Simulation summary

a free-standing (111) film of 5 cation layers cut from monoclinic (P21/c) ZrO2, at +1.5% biaxial strain, bare
functional: one-shot HSE06 on r²SCAN+rVV10 orbitals and geometries
remark: not checked against measurements; the k-mesh can miss a band edge
ionization energy averaged over both surfaces: 7.79 eV
χ (mean of both faces): 2.38 eV
calculated energy gap (counting any surface states): 5.41 eV

unsupported (111) nanosheet comprising 5 cationic layers of orthorhombic Pca21-HfO2, bulk P along [001], H2O surface density of 5 per 45 Å² on each of the two faces
functional: one-shot HSE06 on r²SCAN+rVV10 orbitals and geometries
remark: not checked against measurements; some molecules are loosely bound and turn easily; sensitive to the arrangement of H; the k-mesh can miss a band edge
IP of the P+ surface: 5.19 eV
E_vac − E_VBM at the negative polar surface: 8.40 eV
E_ea (positively polarised face): 1.01 eV
depth of the conduction band minimum below the vacuum level of the negative polar face: 4.22 eV
calculated energy gap (counting any surface states): 4.18 eV

a free-standing (100) film of 4 cation layers cut from tetragonal (P42/nmc) Hf0.5Zr0.5O2, indexed on a 3.6 × 3.6 × 5.2 Å cell, Hf and Zr in alternate planes, bare
functional: one-shot HSE06 on r²SCAN+rVV10 orbitals and geometries
remark: not checked against measurements; the film left that phase as it relaxed, and what it became depends on the search; the k-mesh can miss a band edge
ionization energy averaged over both surfaces: 6.86 eV
χ (mean of both faces): 1.65 eV
calculated energy gap (counting any surface states): 5.21 eV